crystal, symmetry, functional, remark, result
GaCuSeS, "I2₁2₁2₁, No. 24", DFT (r2SCAN), -, static dielectric constant 11
Sc₄Co₇Ge₆ (scandium cobalt germanide), "Im-3m, No. 229", DFT (r2SCAN), without LO-TO splitting, highest Γ-point phonon frequency 307 1/cm